{"formula": "(1 1 0)-oriented Pt2NiAg surface", "sg": "P4/mmm", "case": "3.9 Å film", "xc": "GGA-PBEsol", "surface energy σ [J/m^2]": 2.10}
{"formula": "(0 0 1)-oriented Na4InBr5 surface", "sg": "I4/m", "case": "12.2 Å film", "xc": "r2SCAN meta-GGA", "surface energy σ [J/m^2]": 0.10}
{"formula": "(1 1 0)-oriented CuInSn surface", "sg": "F-43m", "case": "4.5 Å film", "xc": "r2SCAN meta-GGA", "surface energy σ [J/m^2]": 0.67}
{"formula": "(1 0 0)-oriented Hf8C2N3 surface", "sg": "C2/m", "case": "10.5 Å film", "xc": "HSE06 hybrid DFT", "remark": "doubtful: it includes the strain energy of another functional's geometry", "surface energy σ [J/m^2]": 3.06}
{"formula": "WRuO4", "sg": "Cmmm", "case": "(100) surface, 10.2 Å film", "xc": "r2SCAN meta-GGA", "surface energy σ [J/m^2]": 1.82}
{"formula": "(1 1 0)-oriented MnRhCoZn surface", "sg": "F-43m", "case": "6.1 Å film", "xc": "HSE06 hybrid DFT", "remark": "doubtful: it includes the strain energy of another functional's geometry", "surface energy σ [J/m^2]": 1.48}
{"formula": "Hf6MoAl", "sg": "I4/mmm", "case": "(100) surface, 11.3 Å film", "xc": "DFT-LDA", "remark": "doubtful: it includes the strain energy of another functional's geometry", "surface energy σ [J/m^2]": 2.09}
{"formula": "(1 1 0)-oriented Cs2Pt3Te4 surface", "sg": "Fmmm", "case": "9.0 Å film", "xc": "SOGGA", "remark": "doubtful: it includes the strain energy of another functional's geometry", "surface energy σ [J/m^2]": 0.71}
{"formula": "(1 0 1)-oriented TiRu3Al2 surface", "sg": "P4/mmm", "case": "11.4 Å film", "xc": "HISS", "remark": "doubtful: it includes the strain energy of another functional's geometry", "surface energy σ [J/m^2]": 2.89}
{"formula": "(0 1 0)-oriented CsHg2InSe4 surface", "sg": "I222", "case": "12.6 Å film", "xc": "WC", "remark": "doubtful: it includes the strain energy of another functional's geometry", "surface energy σ [J/m^2]": 0.13}
{"formula": "PdAu", "sg": "Pmma", "case": "(100) surface, 4.7 Å film", "xc": "optB88-vdW", "remark": "doubtful: it includes the strain energy of another functional's geometry", "surface energy σ [J/m^2]": 1.29}
{"formula": "(1 1 1)-oriented WAl surface", "sg": "Fd-3m", "case": "10.8 Å film", "xc": "DFT-LDA", "remark": "doubtful: it includes the strain energy of another functional's geometry", "surface energy σ [J/m^2]": 2.33}
{"formula": "(1 0 1)-oriented Ti3FeRh2 surface", "sg": "P4/mmm", "case": "8.4 Å film", "xc": "PET-OMat-S (machine-learned potential)", "surface energy σ [J/m^2]": 2.18}
{"formula": "(1 1 0)-oriented Ir2PtNiAl4 surface", "sg": "P4mm", "case": "10.4 Å film", "xc": "BLYP", "remark": "doubtful: it includes the strain energy of another functional's geometry", "surface energy σ [J/m^2]": 0.99}
{"formula": "(0 1 0)-oriented Cr2NiB2 surface", "sg": "Immm", "case": "10.8 Å film", "xc": "HISS", "remark": "doubtful: it includes the strain energy of another functional's geometry", "surface energy σ [J/m^2]": 3.69}
{"formula": "(1 0 0)-oriented Ag2CuInS4 surface", "sg": "I-4", "case": "14.0 Å film", "xc": "HSE06 hybrid DFT", "remark": "doubtful: it includes the strain energy of another functional's geometry", "surface energy σ [J/m^2]": 0.11}
{"formula": "(1 0 0)-oriented Ag2CuSnSe4 surface", "sg": "I-42m", "case": "14.2 Å film", "xc": "HSE06 hybrid DFT", "remark": "doubtful: it includes the strain energy of another functional's geometry", "surface energy σ [J/m^2]": 0.47}
{"formula": "TbB12 (terbium dodecaboride)", "sg": "Fm-3m", "case": "(0 0 1) surface plane, 7.4 Å film", "xc": "r2SCAN meta-GGA", "remark": "doubtful", "surface energy σ [J/m^2]": 3.87}
{"formula": "(0 0 1)-oriented Ti8Nb surface", "sg": "I4/mmm", "case": "4.0 Å film", "xc": "HSE06 hybrid DFT", "remark": "doubtful: it includes the strain energy of another functional's geometry", "surface energy σ [J/m^2]": 1.60}
{"formula": "V3PtN", "sg": "C2/m", "case": "(100) surface, 4.4 Å film", "xc": "r2SCAN meta-GGA", "surface energy σ [J/m^2]": 2.66}
{"formula": "Ir2Pt", "sg": "P-3m1", "case": "(0001) surface, 6.7 Å film", "xc": "r²SCAN+SOC", "surface energy σ [J/m^2]": 2.70}
{"formula": "(1 1 0)-oriented Zr2AsN surface", "sg": "P4/mmm", "case": "7.6 Å film", "xc": "r2SCAN meta-GGA", "surface energy σ [J/m^2]": 0.03}
{"formula": "(1 0 0)-oriented CaNiRuGe2 surface", "sg": "I-4m2", "case": "8.0 Å film", "xc": "HSE06 hybrid DFT", "remark": "doubtful: it includes the strain energy of another functional's geometry", "surface energy σ [J/m^2]": 1.53}
{"formula": "(1 0 0)-oriented ordered In0.6Ga0.4P surface", "sg": "C2", "case": "4.5 Å film", "xc": "DFT-LDA", "remark": "doubtful: it includes the strain energy of another functional's geometry", "surface energy σ [J/m^2]": 1.17}